Simulation summary

1. monoclinic gallium(III) oxide, Se-on-O substitution (SeO), 4i Wyckoff site, 3 Ga neighbours, mean distance 1.91 Å: DFT-HSE06 (remark: this charge state isn't settled) nearest-neighbour Se–Ga distance, charge state 0 2.28 angstrom, Se dopant offset from the lattice site at q = 0 0.51 angstrom